| compound | space group | system | functional | remark | surface energy per unit area [J/m2] |
|---|---|---|---|---|---|
| (11-20) MgSc2Se surface | No. 166 | thickness t = 5.4 Å | DFT-r2SCAN | - | 1.02 |
| (110) V5Cr4 surface | No. 139 | thickness t = 12.3 Å | DFT (LDA) | doubtful: it includes the strain energy of another functional's geometry | 3.22 |